Crystal, Case, Method, Remark, Ground-state Si partial charge from intrinsic atomic orbitals [e]
SiO2 on Si(001) under 1.5% biaxial tension, Si atom (bonded to 4 O at 1.60 to 1.62 Å; 6.0 Å into the amorphous SiO2 from the interface) in a stack, DFT-HSE06, one small model of the interface, 1.86